First-principles data

[PBEsol ΔSCF on r²SCAN+rVV10 geometries] amorphous SiO2 with a surface OH density of 4.1 nm⁻², N atom (in C2H6NSb; bonded to 2 C and Sb) of the adsorbed product of the step O-H* + O-Sb(NMe2)2* → (O)2Sb(NMe2)* + HNMe2 (earlier: Sb(NMe2)3 binds at O-H and loses NMe2 as HNMe2), coverage 0.69 per nm² (remark: not checked against measurements; one small patch, and a learned potential made the glass; the surface is metastable, as it has a lower form; the product may have lower forms; less sure, as electrons probably drifted into a level that the hole pulls down): core-level N 1s binding-energy shift (relative to N bonded to 2 C and Sb in gaseous Sb(NMe2)3) = 0.54 eV
[HSE06 hybrid DFT] interstitial oxygen near the interface of SiO2 with Si0.75Ge0.25(001) pseudomorphically strained to Si, 3.7 Å into the amorphous SiO2 from interface 2, bonded to 1 O + 1 Si at charge 0, bonded to 2 Si at charge -2 (remark: one site in one model; one charge is only metastable; its depth differs with its charge; this method missed its lab check): thermodynamic charge transition level ε(0/-1) referenced to the Si0.75Ge0.25 valence band maximum = -0.14 eV, EC − Et (0/-1, Si0.75Ge0.25) = 1.05 eV, (0/-1) charge transition level above the a-SiO2 VBM = 4.03 eV, energy from the 0/-1 transition level up to the amorphous SiO2 CBM = 3.44 eV
[HSE06//r²SCAN+rVV10] Si0.5Ge0.5(100)-p(2×2) buckled dimers + 8.2 Br/nm² (adsorbed on the bare surface), 1.23 nm² cell (remark: a rebuilt layer, which a real surface needn't reach; one random arrangement of the alloy; r2SCAN+rVV10 missed its lab check on level shifts): ΔE_vac vs. the unmodified surface (referenced to the potential deep in the slab) = 0.36 eV
[r2SCAN meta-GGA] amorphous In-Zn oxide (In:Zn = 5:1), In atom (bonded to 5 O; to 6 O without the defect; 2.73 Å from the defect) at interstitial H (charge +1; as a hydroxyl; nearest metals In at 2.6 Å, In at 2.7 Å, In at 2.8 Å, In at 2.9 Å and In at 3.0 Å) (remark: such values missed their lab check, which had only other elements; a learned potential made the glass): QCC C_Q for In-115 = -165 MHz, asymmetry parameter of the nuclear quadrupole interaction = 0.19
[r²SCAN on HSE06 geometries] 4H-SiC [P63mc], Si-C pair (Si(C)–C(i)), 4H polytype, charge +1, spin 1/2, on the quasi-cubic site of C, about Cs symmetry, nucleus: C with 1 C at 1.43 Å and 3 Si at 1.81 to 1.85 Å, 1.43 Å from the atom with the most spin (remark: this charge is never the stable one; in a test radical the isotropic part was over 25% off the all-electron value): ¹³C isotropic hyperfine parameter a_iso = -7.14 MHz, ¹³C anisotropic hyperfine parameter b (A∥ = a + 2b) = 6.54 MHz
[r2SCAN meta-GGA] In-Zn-O in the amorphous phase (In:Zn at. ratio 1:2), O atom (bonded to 2 In and 2 Zn; 3.51 Å from the defect) at an O vacancy (charge 0; the missing O was bonded to 1 In and 3 Zn; nearest metals Zn at 1.6 Å, In at 1.6 Å, Zn at 2.2 Å, Zn at 2.8 Å and In at 3.3 Å) (remark: not checked against measurements; a learned potential made the glass; it may ionize in a larger cell; with the core hole its sign may differ): initial-state chemical shift of the O 1s binding energy from its mean in the defect-free film = 0.44 eV, initial-state O 1s core-level shift (CLS) from the same atom's binding energy in the pristine structure = 0.06 eV
[HSE06 hybrid DFT] polar orthorhombic (Pca21) HfO2 with Al on 3.12% of the cation sites and P on 3.12% of the cation sites, stress-free, one quasi-random Hf30AlPO64 cell, single domain, axis 1 the long one and 3 along the polarization as counted from fluorite (remark: not checked against measurements; a more distorted form of the stress-free polar phase is lower): C44 = 85 GPa, C55 = 62 GPa, C66 = 107 GPa
[r²SCAN+rVV10] Si(100)-(2×1), with one NH2 and one H on each dimer, and every NH2 on the same side of the row, band of the Si-N stretch of NH2 bonded to Si (3 modes per cell) at the reacting site after the step N-H* + MoO2Cl2 → N-MoO2Cl* + HCl, 1.2 nm² cell (remark: not checked against measurements; the product may have lower forms): per-cell infrared absorption intensity for light polarized normal to the surface = 7.3 km/mol
[r2SCAN meta-GGA] Ga-Zn-O in the amorphous phase (Ga:Zn at. ratio 2:1), O atom (bonded to 2 Ga and 1 Zn; 2.61 Å from the defect) at interstitial H (charge -1; as H on metal; nearest metals Ga at 1.6 Å, Zn at 2.1 Å, Ga at 2.3 Å, Ga at 2.9 Å and Ga at 3.1 Å) (remark: not checked against measurements; a learned potential made the glass; usually not the lowest form at this charge; includes a lasting rearrangement of the glass; without the cell's charged background, about 0.2 eV higher per unit of positive charge; with the core hole its sign may differ): initial-state chemical shift of the O 1s binding energy from its mean in the defect-free film = -0.55 eV, initial-state O 1s core-level shift (CLS) from the same atom's binding energy in the pristine structure = 0.07 eV
[r2SCAN meta-GGA] β-Ga2O3, Re-on-Ga substitution, on the Ga site with 6 O neighbours at a mean 2.00 Å, net spin 1 μB at charge +3 and 2 μB at charge +2 (remark: such values missed their lab check): E_rel (q = +3, from the q = +2 geometry) = 0.85 eV, dimensionless Huang–Rhys coupling constant S for the defect relaxing in charge state +3 from its charge +2 geometry = 19, accepting-mode phonon energy ħΩ for charge state +3, along the +3/+2 configuration coordinate = 36 meV, E_rel (q = +2, from the q = +3 geometry) = 0.90 eV, dimensionless Huang–Rhys coupling constant S for the defect relaxing in charge state +2 from its charge +3 geometry = 20, accepting-mode phonon energy ħΩ for charge state +2, along the +3/+2 configuration coordinate = 37 meV
[ωB97X-D3(BJ)] the reactant complex of the gas-phase oxidative addition Rh(EtCp)(CO) + HF → RhH(EtCp)F(CO), singlet: entropy minus the summed entropies of the isolated reactants, all at 1 bar and 298 K = -120.3 J/(mol K), Hirshfeld fragment charge (first reactant) = -0.11 e
[HSE06 hybrid DFT] alpha-Al2O3 [R-3c], Cd on Al's site, charge 0, spin 1/2, about C1 symmetry, nucleus: Cd with 6 O at 2.03 to 2.23 Å, part of the defect, 2.18 Å from the atom with the most spin (remark: the isotropic part lacks core polarization): isotropic hyperfine parameter a(¹¹¹Cd) = 433 MHz, b(¹¹¹Cd) [A∥ = a + 2b] = -67.0 MHz
[PBE0-D3(BJ)//ωB97X-D3(BJ)] intermediate of the gas-phase ligand exchange NbH3Cp2 + Al(CH3)3 → NbH3(CH3)Cp + Al(CH3)2Cp, singlet, with both the old and the new bonds (remark: not checked against measurements): H_rel (298 K, separated reactants as zero) = 104.0 kJ/mol
[HSE06 hybrid DFT] wurtzite AlN [P63mc], Ta-on-Al substitution, net spin 1 μB at charge +1 and 2 μB at charge 0: (0/+1) defect level above the top of the valence band = 4.03 eV, (0/+1) defect level below the bottom of the conduction band = 1.56 eV
[LAK on r²SCAN geometries] InAs:Sn (F-43m, N_Sn = 5.6×10²⁰ cm⁻³, 3.12% of As sites), periodic array of neutral dopants, at the undoped r2SCAN+rVV10 lattice, no spin-orbit coupling (remark: the same calculation in HSE06 missed its lab check; the mass is rough, as the band is strongly mixed): hole optical effective mass = 0.489 m_0, unscreened Drude plasma energy = 1.25 eV
[r²SCAN+rVV10] single F atom on free-standing graphene with a divacancy whose 4 edge carbons are substituted by N (remark: barely checked against measurements): Eb (most stable site, vs. free atom, positive when bound) = 1.71 eV, deepest-site binding energy relative to ½ F2 (negative if favourable) = -0.87 eV, deepest-site energy referenced to an adatom on the defect-free sheet = -0.20 eV
[LAK on r²SCAN geometries] amorphous In-Ga-Zn-O (In:Ga:Zn = 3:2:1), O atom (bonded to 2 Ga and 1 Zn at 1.86 to 1.99 Å), defect-free, quenched sample 8 (remark: such values missed their lab check; a learned potential made the glass): nuclear quadrupole coupling constant C_Q of ¹⁷O = 5.24 MHz
[r²SCAN on HSE06 geometries] wurtzite GaN, Mn-N pair (Mn(Ga)–N(i)), charge -1, spin 2, about Cs symmetry, nucleus: Ga with 4 N at 1.85 to 1.94 Å, 3.36 Å from the atom with the most spin, mean of 2 alike (remark: the isotropic part lacks core polarization; in a test radical the isotropic part was over 25% off the all-electron value): Fermi contact term for ⁶⁹Ga = 18.8 MHz, b(⁶⁹Ga) (axial hf term, A∥ = a + 2b) = 1.04 MHz
[r2SCAN meta-GGA] amorphous In-Ga-Zn-O (In:Ga:Zn = 1:4:1), O atom (bonded to 2 Ga and 1 Zn; 3.19 Å from the defect) at an O vacancy (charge 0; the missing O was bonded to 3 Ga; nearest metals Ga at 1.4 Å, Ga at 1.7 Å, Ga at 2.4 Å, Ga at 3.5 Å and In at 3.6 Å) (remark: not checked against measurements; a learned potential made the glass; with the core hole its sign may differ): initial-state chemical shift of the O 1s binding energy from its mean in the defect-free film = -0.65 eV, initial-state O 1s core-level shift (CLS) from the same atom's binding energy in the pristine structure = -0.14 eV
[ωB97M-V/SMD//B3LYP-D4] aqueous cleavage of the Si-O bond of Si(OH)2-O in the ring Si(OH)2O(SiH2O)3 (a cluster model of SiO2) by OH⁻ with N(CH3)4⁺, 3 further explicit waters, etchant at 1 mol/L, its parts already together, associative path (remark: this method missed its lab check): in vacuo electronic energy contribution to the free energy of activation at 25 °C = 30.3 kJ/mol, continuum solvation component of the Gibbs free energy barrier at 25 °C = 27.2 kJ/mol, zero-point component ΔE_ZPE of the Gibbs activation energy at 25 °C = -5.8 kJ/mol, thermal enthalpy contribution to the Gibbs free energy of activation at 25 °C = -2.0 kJ/mol, entropic component of the activation free energy (−TΔS, 25 °C) = 3.1 kJ/mol
[DFT (PBEsol)] a single Au adatom at a B step (with a triangular microfacet) of Pd(111) (remark: the same calculation in r2SCAN+rVV10 missed its lab check on metal adatoms; the program warned about an electronic state): adatom adsorption energy at the lower step edge, referenced to the isolated atom (negative if bound) = -3.835 eV
[rev-vdW-DF2] a 4-atom Nb cluster on bare Ge(100), with buckled dimers (p(2×2)), lowest form found, unreacted with the surface (remark: the same calculation in r2SCAN+rVV10 missed its lab check; an atom lies within the surface; the program warned about an electronic state; the flat form isn't level): E_bind per atom, free-atom reference (positive = stable) = 6.55 eV
[PW6B95-D3(BJ)//ωB97X-D3(BJ)] gas-phase abstraction Ru(cymene)(chd) + OH → Ru(cyclo[CH2CHCHCHCHCH])(cymene) + H2O, chd: 1,3-cyclohexadiene, cymene: p-cymene (remark: the same calculation in ωB97M-V missed its lab check on transition metals' reaction enthalpies): molar reaction enthalpy ΔrH at T = 298 K = -138.2 kJ/mol
[rev-vdW-DF2] Al(CH3)2Cl adsorbed on Al-terminated RuAl(100) precovered with 1.9 chd per nm², 1.61 nm² cell, chd: 1,3-cyclohexadiene (remark: this method missed its lab check on clean surfaces; the clean surface's cell may differ in width): weakening of adsorption relative to the clean surface (positive if weaker) = -0.05 eV